First-principles data

α-cristobalite SiO2(101) with a surface Si-H density of 4.9 nm⁻², reaction Si-H* + aniline → Si-NHPh* + H2, 1.63 nm² of surface per supercell / HSE06-D3(BJ)//r²SCAN+rVV10 (remark: not checked against measurements) / reaction energy (from the separated reactants to the adsorbed products) -0.82 eV / reaction energy (from the separated reactants to the separated products) -0.75 eV / desorption energy of the gaseous product 0.07 eV
CCC(CH2)CO(a) → CH2CCC(a) + CO(a) on the ruthenium (10-15) surface / rev-vdW-DF2 (remark: not checked against measurements) / reaction energy (each species adsorbed separately) -0.39 eV
amorphous Si3N4 with 4.3 NH2 and 4.3 NH per nm², reaction N-H* + MoO2Br2 → N-MoO2Br* + HBr at a full inhibitor layer of acetylacetone (enol) (bound by Hacac + NH2* → C5H7O2* + NH3; 3.4 per nm²), less one molecule per cell,, 1.16 nm² cell / rev-vdW-DF2//r²SCAN+rVV10 (remark: not checked against measurements; its edge-sharing tetrahedra may be unusually reactive; one patch of a glass that a learned potential made; the slab has a lower form) / reaction energy (from the separated reactants to the separated products) 0.68 eV
MoOI2(a) → MoI2(a) + O(a) on the Si-terminated (112) face of the tetragonal polymorph of MoSi2 / r²SCAN+rVV10//rev-vdW-DF2 (remark: this method puts whole depositions too far uphill) / reaction energy (each species adsorbed separately) -0.59 eV
reaction Rh(cod)(Cp)* → Rh(Cp)* + cod* on Rh(211), cod: 1,5-cyclooctadiene / RPBE//rev-vdW-DF2 (remark: this method puts whole depositions too far uphill) / reaction energy (each species adsorbed separately) -2.24 eV
F-terminated Si0.5Ge0.5(100)-(2×1) surface with one F per dimer atom, etch step (*Si)GeF3 + *Si-F → *Si + *Si + GeF4(g) (GeF4 leaving, with a neighbour's F; once the site has reacted with 2 F2), initial first coordination shell of one Ge: F at 1.70, 1.74, 1.75 Å and Si at 2.38 Å, in-plane cell area 1.22 nm² / HSE06-D3(BJ)//r²SCAN+rVV10 with a ωB97M-V cluster correction (remark: r2SCAN+rVV10 missed its lab check on desorption; one random arrangement of the alloy; other bonds change too) / reaction energy (to the separated products) 2.76 eV / desorption energy of the gaseous product 0.45 eV
hydroxylated α-Al2O3(0001), with 15.3 bridging OH per nm², reaction O-AlMe2* + O3 → O-AlMe(OOOMe)* (oxidant's insertion; following O-H* + AlMe3 → O-AlMe2* + CH4; the grafted Al is bonded to one O and one OH of the surface), 1.37 nm² cell / ωB97M-V//r²SCAN+rVV10 (remark: not checked against measurements) / reaction energy (from the separated reactants to the product) -3.76 eV / reaction energy (from the separated reactants to the product, at the best site found) -4.05 eV
amorphous HfO2 with 6.7 OH/nm², reaction O-H* + HfCp(NMe2)3 → O-Hf(C5H5)(NMe2)2* + HNMe2 (HfCp(NMe2)3 = (cyclopentadienyl)tris(dimethylamido)hafnium) at a full inhibitor layer of butanethiol (bound by BuSH + OH* → C4H9S* + H2O; 3.3 per nm²), less one molecule per cell,, 1.19 nm² of surface per supercell / r²SCAN+rVV10 (remark: not checked against measurements; one patch of a glass that a learned potential made) / reaction energy (from the separated reactants to the adsorbed products) -1.15 eV
pristine W(110), reaction [C2H3O2]* + Ru(tmm)(CO)3 → [C2H3O2]Ru(tmm)(CO)2* + CO (Ru(tmm)(CO)3 = tricarbonyl(trimethylenemethane)ruthenium) at a full inhibitor layer of acetic acid (bound by AcOH → C2H3O2* + ½ H2; 7.4 per nm²), 1.48 nm² of surface per supercell / optB88-vdW//r²SCAN+rVV10 (remark: not checked against measurements) / reaction energy (from the separated reactants to the adsorbed products) 0.57 eV / reaction energy (from the separated reactants to the separated products) 0.76 eV
amorphous Si2N2O with 1.7 NH2, 3.4 OH and 3.4 NH per nm², reaction N-H* + Si3H8 → N-SiH2(SiH3)* + SiH4, 1.18 nm² cell / optB88-vdW//r²SCAN+rVV10 (remark: not checked against measurements; its edge-sharing tetrahedra may be unusually reactive; one patch of a glass that a learned potential made; the slab has a lower form) / reaction energy (from the separated reactants to the adsorbed products) -0.91 eV / reaction energy (from the separated reactants to the separated products) -0.56 eV / desorption energy of the gaseous product 0.35 eV
the reaction CH2C(O)CHC(C)O* → CH2C(O)CC(C)O* + H* on Mo(321) / optB88-vdW//rev-vdW-DF2 (remark: not checked against measurements) / reaction energy (each species adsorbed separately) 0.12 eV
Cu2O(100) with 5.6 bridging OH per 100 Å² (model for the native oxide on copper), reaction [C4H9S]* + MoCl5 → Cl* + [C4H9S]MoCl4 at a full inhibitor layer of butanethiol (bound by BuSH + OH* → C4H9S* + H2O; 5.6 per nm²), 1.43 nm² of surface per supercell / HSE06-D3(BJ)//r²SCAN+rVV10 (remark: not checked against measurements; a surface atom is drawn up, over an unknown barrier; other bonds change too) / reaction energy (from the separated reactants to the separated products) 0.30 eV